{"compound": "bare Pd(100)", "system": "recoil ejection of Pd from the surface, kick along the outward normal to the Pd atom, which has 8 Pd-Pd bonds to the surface and is outermost, 1.21 nm² cell at 0 K", "method": "r2SCAN molecular dynamics", "remark": "not checked against measurements; r2SCAN probably overstates the slab's magnetism", "est. post-escape outward K.E. of Pd (recoil energy 5.426 eV) [eV]": 0.20, "est. post-escape outward K.E. of Pd (recoil energy 7.115 eV) [eV]": 1.99}